BaNi3 (R-3m)
functional: DFT-r2SCAN
a: 4.086 Å
c: 15.93 Å
crystallographic density Dx: 6.781 g cm⁻³
average nearest-neighbor distance: 2.495 Å
minimum distance from Ni to its nearest neighbors: 2.369 Å
longest Ni–X distance (X = first-shell neighbor): 2.400 Å

Gd6TaO12 (R-3)
functional: PBEsol+SOC
average DOS within approximately ±0.4 eV of the Fermi level: 0.264 states/eV per atom
largest single-site spin moment (m_max): 6.694 μ_B
max. abs. orbital moment on a single atom: 0.007 μ_B

UCu2P2O10 (C2/m)
functional: PET-OMat-S (machine-learned potential)
volume per atom: 13.6 Å^3/atom

IrAgCu2Co4 (P3m1)
functional: mBEEF
remark: doubtful: it includes the strain energy of another functional's geometry
formation energy from the elements: 0.24 eV atom⁻¹